Computed values

monoclinic CdZnV2O7 (#5); PET-OMat-S (machine-learned potential); volume: 13.8 Å3/atom
trigonal ordered Mg0.5Cd0.5Te (#156); GGA-PBEsol; volume: 33.8 Å3/atom